DFT results

compound	symmetry	case	theory	remark	result
chlorine-passivated (2×1) reconstruction of the silicon (001) surface, outside the reaction site	-	reaction Cl* + H* → HCl(g) (recombinative desorption) at the two atoms of one dimer (Ge-Cl and Ge-H), surface supercell of 2.36 nm²	RPBE//r2SCAN+rVV10	r2SCAN+rVV10 missed its lab check on barriers	activation barrier 1.48 eV; reverse barrier (from the adsorbed products) 0.16 eV; overall barrier (largest rise from any state to a later one, desorption included) 1.48 eV
amorphous ternary oxide containing gallium and zinc in a mole ratio of 1 to 5	-	12 O atoms (those within 4 Å of the defect) at an O vacancy holding one H (charge +1; as H on metal; the missing O was bonded to 4 Zn; nearest metals Zn at 1.8 Å, Zn at 1.9 Å, Zn at 1.9 Å, Zn at 2.7 Å and Ga at 3.8 Å)	r2SCAN	not checked against measurements; a learned potential made the glass; without the cell's charged background, about 0.2 eV higher per unit of positive charge	mean initial-state O 1s binding-energy shift (relative to the same atoms without the defect) 0.17 eV
amorphous In2O3	-	In atom (neighbours O at 2.03, 2.05, 2.06 and 2.12 Å; nearest metal In at 3.33 Å; 2.32 Å from the defect) at an O vacancy (charge +2; the missing O was bonded to 4 In; nearest metals In at 2.2 Å, In at 2.3 Å, In at 2.3 Å, In at 2.7 Å and In at 3.6 Å)	LAK ΔSCF on r2SCAN geometries	not checked against measurements; a learned potential made the glass; includes a lasting rearrangement of the glass; without the cell's charged background, about 0.2 eV higher per unit of positive charge	core-level In 3d binding-energy shift (relative to its element's mean in the defect-free film) 0.03 eV
amorphous TiO2 with 4.1 OH per nm²	-	TiCl4 adsorbed on a full inhibitor layer of butanethiol (bound by BuSH + OH* → C4H9S* + H2O; 2.7 per nm²), less one molecule per cell,, 1.46 nm² cell, gas at 10 Pa	transition-state theory on r2SCAN+rVV10	not checked against measurements; one patch of a glass that a learned potential made; with estimated vibrations	log10 of the equilibrium fractional coverage by the intact molecule, ignoring reactions (250 °C) 0.0
4H-silicon carbide	-	Ta interstitial, energetically preferred configuration in each charge state	HSE06	not checked against measurements	relaxation volume (charge +3, Fermi level at the valence band top) 17.9 Å³; relaxation volume (charge +3, Fermi level at the conduction band bottom) 19.1 Å³; slope of the formation energy with tensile biaxial strain in the (001) plane (charge +3, Fermi level at the valence band top) -485 meV/%; slope of the formation energy with tensile strain under uniaxial stress along [100] (charge +3, Fermi level at the valence band top, minimum over orientations) -207 meV/%; slope of the formation energy with tensile strain under uniaxial stress along [100] (charge +3, Fermi level at the valence band top, maximum over orientations) -184 meV/%
gas-phase dissociation WO2H(OiPr) → WO2(OiPr) + H	-	-	PBE0-D3(BJ)//ωB97X-D3(BJ)	not checked against measurements	bond dissociation energy at 0 K 3.36 eV
ordered Hf0.5Zr0.5O2	Pc, monoclinic	H interstitial paired with a Sr substitutional on Hf, polar orthorhombic phase, Hf and Zr in alternate (001) planes, charge -3, C1 symmetry, local vibrational mode: the 2nd highest of 3	RPBE at r2SCAN's lattice	-	harmonic wavenumber 1248 cm-1
the aqueous cleavage of the Si-O bond of SiF2-O in the ring SiF2O(SiH2O)2 (a cluster model of strained SiO2) by water	-	3 further explicit waters, in pure water, associative path	ωB97M-V/C-PCM//B3LYP-D4	this method missed its lab check	Gibbs energy of the product complex relative to the separated reactants (25 °C) 5.6 kJ/mol
CrB-type nickel monoboride	-	(100) single crystal, transport along [001], fully diffuse surface scattering (p = 0)	r2SCAN + a Boltzmann size-effect model	not checked against measurements; its bulk resistivity comes from a calculation that missed its lab check	thin-film resistivity at 295 K (5 nm thick) 15.2 μΩ cm; thin-film resistivity at 295 K (10 nm thick) 12.0 μΩ cm; thin-film resistivity at 295 K (20 nm thick) 10.1 μΩ cm
methylated a-SiO2 (SiOCH model) with 2.8 Si-CH3 and 1.4 OH per nm²	-	reaction BuCCH → C6H9* + H* (by C-H scission, opening one of the surface's Si-O bonds; BuCCH = 1-hexyne), surface cell area 1.45 nm², p = 10 Pa	transition-state theory on r2SCAN+rVV10	this method missed its lab check on sticking probabilities; one patch of a glass that a learned potential made; the product can fall back, so it assumes a further step that takes 1 s; the slab may have a lower form; with estimated vibrations	log10 of the net rate per site in s⁻¹, ignoring competing reactions (150 °C) -20.2; log10 of the net rate per site in s⁻¹, ignoring competing reactions (250 °C) -16.6; log10 of the net rate per site in s⁻¹, ignoring competing reactions (350 °C) -14.1; log10 of the net rate per site in s⁻¹, ignoring competing reactions (450 °C) -12.9
amorphous Si3N4 with 4.3 NH2 and 4.3 NH per nm²	-	reaction [C5H7O2]* + Hf(MeCp)2Me(OMe) → Me* + [C5H7O2]Hf(MeCp)2(OMe) (Hf(MeCp)2Me(OMe) = methoxo(methyl)bis(methylcyclopentadienyl)hafnium) at a full inhibitor layer of acetylacetone (enol) (bound by Hacac + NH2* → C5H7O2* + NH3; 3.4 per nm²), less one molecule per cell,, 1.16 nm² cell	ωB97M-V//r2SCAN+rVV10	not checked against measurements; its edge-sharing tetrahedra may be unusually reactive; one patch of a glass that a learned potential made; the slab has a lower form	reaction energy (from the separated reactants to the adsorbed products) -1.68 eV; reaction energy (from the separated reactants to the separated products) -0.50 eV
Ni_5/ML-WSe2 (ML = monolayer)	-	lowest-energy structure lying parallel to the surface	r2SCAN+rVV10	the flat form isn't level	shortest Ni-Ni distance within the cluster 2.28 Å; shortest distance to a surface Se atom 2.18 Å; net Bader charge on the cluster 0.61 e; net Hirshfeld spin moment on the cluster 2.1 μB; adhesion energy against the free cluster frozen in this shape (positive if bound) 4.52 eV